1. Fr2NbAt6 [I4/mmm]: r2SCAN+rVV10 formation energy -0.91 eV/atom
2. InMgY2C [No. 123]: r2SCAN meta-GGA states at the Fermi level 0.60 per eV per atom
3. Zn3K2S4 [No. 72]: r2SCAN meta-GGA electron mass (along a) 0.28 m_e, electron mass (along b) 0.29 m_e, electron mass (along c) 0.30 m_e
4. AlIrRuY2 [No. 44], iridium-193 Mössbauer spectra: r2SCAN meta-GGA isomer shift against Ir metal (Ir) 1.68 mm/s
5. GaCuBrCl3 [No. 1]: r2SCAN+rVV10 shifted to the HSE06 gap onset of direct absorption at 1 per μm 3.83 eV, calculated onset above band gap 0.10 eV, onset of direct absorption at 10 per μm 4.49 eV, direct absorption at 589 nm 0.00 per μm, efficiency of an ideal solar cell 0.5 μm thick by direct absorption 0.3 %
6. RuMnLi3O6 [No. 5]: r2SCAN+U site moments (Mn) 2.60 μB, site moments (Ru) -1.56 μB
7. Sr3NiIrO6 [R-3c]: HSE06 hybrid DFT electron effective mass 12.00 m_e
8. MgBaS2 [No. 63]: r2SCAN+rVV10 electron density of states mass 0.51 m_e, effective density of conduction states at 300 K 9.2e+18 per cm³, distance to the next conduction band 1.11 eV, hole mass 0.94 m_e, hole density of states mass 1.8 m_e, effective density of valence states at 300 K 5.8e+19 per cm³